Calculated properties

Compound & Symmetry & System & Theory & Electron work function [eV] \\
\hline
Ni2Ga2Ge(11-20) surface & P-3m1 & no spin & r2SCAN & 4.7 \\
Sc4Al2N3(01-13) surface & P-3m1 & - & r2SCAN & 2.7 \\
MgZr2N3(1 1 0) surface & I4/mmm & - & r2SCAN & 2.2 \\
CaGd2O3(2 1 1) surface & I4/mmm & - & r2SCAN & 2.9 \\
Al7Cr3Te14(0001) surface & P-3 & - & r2SCAN+rVV10 & 3.7 \\
CsPt3Ga4(0001) surface & R-3m & - & r2SCAN+rVV10 & 1.6 \\
Ac3GeS2(1 0 3) surface & Immm & - & r2SCAN & 2.4 \\
SrRuSn2(1 1 2) surface & Cmcm & - & r2SCAN & 3.6 \\
Heusler Pd2MnSb(2 1 1) surface & Fm-3m & - & r2SCAN & 4.4 \\
Sc4MgAs4Te(0 0 1) surface & P4/nmm & - & r2SCAN+rVV10 & 4.7 \\
La3CuO & Cmcm & (001) surface & r2SCAN & 2.5 \\
Ta7N9(0 1 0) surface & C2/m & - & r2SCAN & 3.2 \\